Li8TeSe3O16 (space group P2, #3) by evGW0@PBEsol → strong optical absorption onset E_onset at 10 μm⁻¹ 5.938 eV, reflectance R at λ = 589 nm 7.604 %, index of refraction at 589 nm 1.762, optical constant k at λ = 589 nm 0.000, index of refraction at 193 nm 2.075, optical constant k at λ = 193 nm 0.580
Lu2Ge2O5 (space group P-3m1, #164), with the lattice vectors of Sc2Ge2O5 by rev-vdW-DF2 (remark: doubtful: the k-mesh, or the interpolation on it, may be too coarse) → strong optical absorption onset E_onset at 10 μm⁻¹ 2.406 eV
GaVO4 (gallium vanadate) (space group P2/c, #13), with the lattice vectors of GaTaO4 by RS-DDH → strong optical absorption onset E_onset at 10 μm⁻¹ 2.993 eV, reflectance R at λ = 589 nm 22.70 %, index of refraction at 589 nm 2.820, optical constant k at λ = 589 nm 0.000, index of refraction at 193 nm 2.025, optical constant k at λ = 193 nm 1.268
Mg3CrO6 (space group R3) by DD-r2SCANH → strong optical absorption onset E_onset at 10 μm⁻¹ 1.856 eV, reflectance R at λ = 589 nm 37.62 %, index of refraction at 589 nm 3.337, optical constant k at λ = 589 nm 1.609, index of refraction at 193 nm 1.368, optical constant k at λ = 193 nm 1.726
Ti4O4TeS3 (space group I4mm), on the lattice of Zr4O4TeS3 by HSE06+D3(BJ) → strong optical absorption onset E_onset at 10 μm⁻¹ 1.463 eV, reflectance R at λ = 589 nm 41.32 %, index of refraction at 589 nm 4.055, optical constant k at λ = 589 nm 1.446, index of refraction at 193 nm 1.282, optical constant k at λ = 193 nm 1.463
LiClF6 (space group R-3, #148) by HSE06 hybrid DFT → strong optical absorption onset E_onset at 10 μm⁻¹ 4.439 eV, reflectance R at λ = 589 nm 7.034 %, index of refraction at 589 nm 1.722, optical constant k at λ = 589 nm 0.000, index of refraction at 193 nm 1.384, optical constant k at λ = 193 nm 0.000
K2SnBr6 (space group I4/m), on the lattice of K2GeBr6 by HSEsol → strong optical absorption onset E_onset at 10 μm⁻¹ 3.451 eV, reflectance R at λ = 589 nm 10.79 %, index of refraction at 589 nm 1.979, optical constant k at λ = 589 nm 0.000, index of refraction at 193 nm 2.656, optical constant k at λ = 193 nm 0.727
Li8SnGeO8 (space group Amm2) by DFT (PBEsol) → strong optical absorption onset E_onset at 10 μm⁻¹ 3.927 eV, reflectance R at λ = 589 nm 9.548 %, index of refraction at 589 nm 1.894, optical constant k at λ = 589 nm 0.000, index of refraction at 193 nm 2.143, optical constant k at λ = 193 nm 0.491
LiBSe2 (space group I-42d, #122), ε = -1.5% along [001], all other strain components zero by DFT-LDA → strong optical absorption onset E_onset at 10 μm⁻¹ 3.726 eV, reflectance R at λ = 589 nm 23.30 %, index of refraction at 589 nm 2.867, optical constant k at λ = 589 nm 0.000, index of refraction at 193 nm 2.266, optical constant k at λ = 193 nm 2.339
Cd3MgSeTe3 (space group P3m1, #156), (0001) biaxial strain, ε = -3.6% by SCAN → strong optical absorption onset E_onset at 10 μm⁻¹ 2.806 eV, reflectance R at λ = 589 nm 24.10 %, index of refraction at 589 nm 2.917, optical constant k at λ = 589 nm 0.175, index of refraction at 193 nm 1.796, optical constant k at λ = 193 nm 2.153
SnPbK2GeS4 (space group Cm, #8) by HSE06 hybrid DFT → strong optical absorption onset E_onset at 10 μm⁻¹ 1.861 eV, reflectance R at λ = 589 nm 29.05 %, index of refraction at 589 nm 3.128, optical constant k at λ = 589 nm 0.770, index of refraction at 193 nm 1.399, optical constant k at λ = 193 nm 2.207
BiSeBr (bismuth selenobromide) (space group P21/m, #11), with the lattice vectors of BiSeI by MVS → strong optical absorption onset E_onset at 10 μm⁻¹ 3.244 eV, reflectance R at λ = 589 nm 20.94 %, index of refraction at 589 nm 2.687, optical constant k at λ = 589 nm 0.000, index of refraction at 193 nm 0.807, optical constant k at λ = 193 nm 2.202
NaLiRaSnSe4 (space group I-4), -1.6% biaxial strain in the (001) plane by HSE06 hybrid DFT → strong optical absorption onset E_onset at 10 μm⁻¹ 3.592 eV, reflectance R at λ = 589 nm 16.38 %, index of refraction at 589 nm 2.360, optical constant k at λ = 589 nm 0.000, index of refraction at 193 nm 2.351, optical constant k at λ = 193 nm 1.606
LaF3 (space group P63/mmc) by r2SCAN meta-GGA → strong optical absorption onset E_onset at 10 μm⁻¹ 7.316 eV, reflectance R at λ = 589 nm 6.229 %, index of refraction at 589 nm 1.665, optical constant k at λ = 589 nm 0.000, index of refraction at 193 nm 1.892, optical constant k at λ = 193 nm 0.000 [observed: LaF3 (P-3c1): refractive index = 1.601 (single crystal, at 632.8 nm, 300 K)]
CdHfSi2O7 (space group C2) by HSE06 hybrid DFT → strong optical absorption onset E_onset at 10 μm⁻¹ 6.854 eV, reflectance R at λ = 589 nm 7.327 %, index of refraction at 589 nm 1.742, optical constant k at λ = 589 nm 0.000, index of refraction at 193 nm 2.085, optical constant k at λ = 193 nm 0.039
TlCs3F6 (space group I4/mmm, #139) by r2SCAN meta-GGA → strong optical absorption onset E_onset at 10 μm⁻¹ 5.321 eV, reflectance R at λ = 589 nm 4.688 %, index of refraction at 589 nm 1.553, optical constant k at λ = 589 nm 0.000, index of refraction at 193 nm 1.520, optical constant k at λ = 193 nm 0.127